Calculated properties

gas-phase oxidative addition Cu(hfac) + SiH2Cl2 → CuH(SiHCl2)(hfac), hfac: hexafluoroacetylacetonate by ωB97X-D3(BJ) (remark: a species has a lower, rearranged form; a species is a high-lying triplet, not what would really form) → Si···H separation in the product after cleavage of this bond 4.57 Å, BO_Mayer(Si–H) of the broken bond in the product 0.00, distance between the newly bonded Cu and Si atoms in the product 3.51 Å, product Mayer bond order for the newly created Cu–Si bond 0.00, distance between the newly bonded Cu and H atoms in the product 1.51 Å, product Mayer bond order for the newly created Cu–H bond 0.91
reaction Pt(CH3)3(Cp)* → Pt(cyclo[CCHCHCHCH])(CH3)3* + H* on Si-terminated PtSi(011) (axes b < a < c) precovered with 2.5 H per nm², in-plane cell area 1.58 nm² by rev-vdW-DF2 (remark: this method missed its lab check on clean surfaces' barriers) → reaction barrier measured from the adsorbed reactant 0.59 eV, transition-state energy relative to that on the clean surface, both referenced to the gas phase -0.03 eV
a-InGaZnO (In:Ga:Zn = 1:4:1), O atom (bonded to 1 Ga and 2 Zn; 2.08 Å from the defect) at an O vacancy (charge 0; the missing O was bonded to 3 Ga; nearest metals Ga at 2.2 Å, Ga at 2.3 Å, Ga at 2.3 Å, Zn at 2.8 Å and Ga at 3.1 Å) by r2SCAN meta-GGA (remark: not checked against measurements; a learned potential made the glass; includes a lasting rearrangement of the glass; with the core hole its sign may differ) → ΔE_B(O 1s, initial state) with respect to the pristine-film O average -0.32 eV, O 1s binding energy shift in the initial-state approximation, relative to the same atom without the defect 0.08 eV
H3PO4-mediated Si–N bond breaking with H3O⁺ participation in the Si(NH2)2(OH)-NH2 cluster model of SiN_x in aqueous media, with 3 extra water molecules treated explicitly, 1 mol L⁻¹ preassembled etchant, via an associative pathway by PBE0-D3(BJ)/SMD//B3LYP-D4 (remark: this method missed its lab check; ωB97M-V's Si-N barriers are far below those from measured etch rates) → free energy of activation ΔG_act (25 °C, max. rise from reactants or any prior minimum) 45.5 kJ mol⁻¹, log10 k (Eyring, per bond, k in s⁻¹, 25 °C, 1 M preassociated etchant) 4.8
zinc-blende GaP, Te–vacancy complex (Te_P–V_P), charge 0, atom: P with 4 Ga at 2.34 to 2.36 Å, 3.9 Å from the defect by r2SCAN meta-GGA → ground-state Bader charge of P -0.80 e, Δq_Bader(P) relative to the pristine bulk 0.00 e
Cl in place of Cu at a Σ5 symmetric tilt grain boundary in FCC Cu (boundary plane (210), tilt axis [001]), 1 Cl per 0.14 nm² of GB, tension ⊥ GB, 0 K, fixed lateral cell, 30-site bicrystal, min. lateral size 3.6 Å, GB–GB distance 12 Å by RPBE (remark: not checked against measurements; the boundary with Cl gave way in part first, so it may depend much on the loading steps) → ideal tensile strength change vs. pristine GB -28.0 %
β-Ga2O3 (space group C2/m), W substituting for Ga (W_Ga), charge +1, spin 1, on the Ga site with 6 O at a mean 2.00 Å, about C1 symmetry, nucleus: Ga with 6 O at 1.91 to 2.13 Å, 3.13 Å from the atom with the most spin by HSE06 hybrid DFT → ⁶⁹Ga quadrupole coupling constant 9.55 MHz, EFG asymmetry (V_xx − V_yy)/V_zz 0.41, net spin within the atom's Voronoi cell 0.012 electrons, s-projected spin magnetization within the atom's PAW sphere 0.010 electrons, site-projected net spin of p character (PAW sphere) 0.004 electrons, integrated d spin density inside the atomic PAW sphere 0.001 electrons
a-InGaZnO (In:Ga:Zn = 3:2:1), Zn atom (bonded to 5 O at 2.00 to 2.28 Å), non-defective cell, melt-quench realization 5 by r2SCAN meta-GGA (remark: such values missed their lab check; a learned potential made the glass) → ⁶⁷Zn quadrupolar coupling constant C_Q 22.2 MHz, electric-field-gradient (EFG) asymmetry η 0.20
Ru(0001) with no preadsorbed species, band of the symmetric Ru-O stretch of OH bonded to three Ru (one mode per cell) at the reacting site after the step H2O → OH* + H* (H2O dissociates at a bond to H), in-plane cell area of 1.0 nm² by DFT (PBEsol) (remark: not checked against measurements; the product may have lower forms) → IR intensity per cell with the field normal to the surface 1.5 km/mol
supported Mn_4 cluster on bare θ-TaN(0001), Ta-terminated, lowest in energy among the heaped or upright isomers by DFT (PBEsol) → shortest Mn-Mn internuclear distance in the cluster 2.38 Å, d_min(Ta_surf) 2.57 Å, net Bader charge of the cluster -0.49 e, m_s of the cluster (Hirshfeld, net) 5.2 μ_B, E_adh, frozen free-cluster reference (positive = bound) 9.68 eV
β-Si3N4(0001) covered with NH2 (6.0 nm⁻²) and NH (6.0 nm⁻²), band of the symmetric B-H stretch of BH2 bonded to B and N (2 modes per cell) at the reacting site after the step N-H* + B2H6 → N-B2H5* + H2, in-plane cell area of 1.5 nm² by DFT (PBEsol) (remark: not checked against measurements; the product may have lower forms; rough, from few k-points) → IR intensity per cell summed over both in-plane directions 270 km/mol
a-InGaZnO (In:Ga:Zn = 2:1:3), O atom (neighbours Ga at 1.86 Å (which has 4 O), Zn at 2.02 Å (4 O), Zn at 2.04 Å (4 O), In at 2.20 Å (5 O)), melt-quench model no. 2, without defects, 1 eV smearing, energy calibration from the experimental ZnO peak position by LAK with a full core hole on r2SCAN geometries (remark: such values missed their lab check; a learned potential made the glass) → O K-edge absorption onset at a cross section of 0.25 Mb 532.59 eV, spectral centroid E_c of the oxygen K-edge absorption in the range 528 to 548 eV 538.37 eV, photon energy of the 1st of 3 absorption maxima at the oxygen K edge 534.9 eV, energy position of oxygen K-edge XANES peak 2 of 3 537.7 eV, energy position of peak 3 of 3 in the O K-edge absorption spectrum 546.3 eV